Simulation summary

1. α-cristobalite SiO2(101) with 4.9 single silanols per nm², after adsorbing 0.6 HF per nm², 1.63 nm² cell: r2SCAN+rVV10 (remark: from a provisional projection) back-bond strength as mean ICOHP before modification, Si–O bonds that stay intact at surface Si bonding to 1 added F -9.00 eV, mean ICOHP of the intact Si–O back bonds after modification, for surface Si bonded to 1 added F -9.25 eV
2. TiO2(101) (anatase, initially bare) after HF adsorption to a surface coverage of 0.9 per square nanometer, simulation cell with a 1.16 nm² cross-section parallel to the surface: r2SCAN+rVV10 (remark: from a provisional projection) back-bond strength as mean ICOHP before modification, Ti–O bonds that stay intact at surface Ti bonding to 1 added F -4.78 eV, mean ICOHP of the intact Ti–O back bonds after modification, for surface Ti bonded to 1 added F -3.81 eV
3. amorphous InGaZnO4 with 12.0 S-for-O substitutions per nm² on its originally clean surface, simulation cell with a 1.16 nm² cross-section parallel to the surface: r2SCAN+rVV10 (remark: a rebuilt layer, which a real surface needn't reach; from a provisional projection; one patch of a glass that a learned potential made; the slab may be too thin) back-bond strength as mean ICOHP before modification, Ga–O bonds that stay intact at surface Ga bonding to 1 added S -5.70 eV, mean ICOHP of the intact Ga–O back bonds after modification, for surface Ga bonded to 1 added S -5.70 eV
4. OH-terminated a-Al2O3 (rearranged) after substitution of F for 1.8 OH per nm², simulation cell with a 1.11 nm² cross-section parallel to the surface: r2SCAN+rVV10 (remark: from a provisional projection; one patch of a glass that a learned potential made) back-bond strength as mean ICOHP before modification, Al–O bonds that stay intact at surface Al bonding to 1 added F -5.83 eV, mean ICOHP of the intact Al–O back bonds after modification, for surface Al bonded to 1 added F -5.85 eV
5. pristine monoclinic HfO2(-111) slab after adding 6.9 HF per nm² as adsorbate, simulation cell with a 1.31 nm² cross-section parallel to the surface: r2SCAN+rVV10 (remark: a rebuilt layer, which a real surface needn't reach; from a provisional projection) back-bond strength as mean ICOHP before modification, Hf–O bonds that stay intact at surface Hf bonding to 1 added F -4.36 eV, mean ICOHP of the intact Hf–O back bonds after modification, for surface Hf bonded to 1 added F -4.36 eV
6. hydroxylated rutile SnO2(110), with 4.7 terminal OH and 4.7 bridging OH per nm², after replacing 4.7 OH per nm² by Cl, simulation cell with a 1.29 nm² cross-section parallel to the surface: r2SCAN+rVV10 (remark: from a provisional projection; sensitive to the slab's thickness) back-bond strength as mean ICOHP before modification, Sn–O bonds that stay intact at surface Sn bonding to 1 added Cl -4.54 eV, mean ICOHP of the intact Sn–O back bonds after modification, for surface Sn bonded to 1 added Cl -4.47 eV
7. previously adsorbate-free (100) face of MgO loaded with 8.5 HBr per square nanometer, simulation cell with a 1.41 nm² cross-section parallel to the surface: r2SCAN+rVV10 (remark: a rebuilt layer, which a real surface needn't reach; from a provisional projection) back-bond strength as mean ICOHP before modification, Mg–O bonds that stay intact at surface Mg bonding to 1 added Br -1.37 eV, mean ICOHP of the intact Mg–O back bonds after modification, for surface Mg bonded to 1 added Br -1.29 eV
8. hydroxylated β-Ga2O3(010), with 5.8 terminal OH and 5.8 bridging OH per nm², after adsorbing 1.5 HCl per nm², 1.37 nm² cell: r2SCAN+rVV10 (remark: from a provisional projection) back-bond strength as mean ICOHP before modification, Ga–O bonds that stay intact at surface Ga bonding to 1 added Cl -4.82 eV, mean ICOHP of the intact Ga–O back bonds after modification, for surface Ga bonded to 1 added Cl -4.77 eV
9. initially bare bixbyite In2O3(111), after replacing 6.8 O per nm² by S, simulation cell with a 1.78 nm² cross-section parallel to the surface: r2SCAN+rVV10 (remark: from a provisional projection) back-bond strength as mean ICOHP before modification, In–O bonds that stay intact at surface In bonding to 3 added S -2.74 eV, mean ICOHP of the intact In–O back bonds after modification, for surface In bonded to 3 added S -2.79 eV
10. a rearranged form of hydroxylated hexagonal La2O3(0001), with OH, after replacing 7.5 OH per nm² by F, 1.20 nm² cell: r2SCAN+rVV10 (remark: from a provisional projection) back-bond strength as mean ICOHP before modification, La–O bonds that stay intact at surface La bonding to 2 added F -3.32 eV, mean ICOHP of the intact La–O back bonds after modification, for surface La bonded to 2 added F -3.35 eV